DFT results

| compound | space group | theory | interband ε_2 at 0.5 eV | interband ε_2 at 0.75 eV | interband ε_2 at 1 eV | interband ε_2 at 1.25 eV | interband ε_2 at 1.5 eV | interband ε_2 at 2 eV |
|---|---|---|---|---|---|---|---|---|
| MnFe₂AuN | P4/mmm | r2SCAN | 47 | 24 | 21 | 23 | 20 | 18 |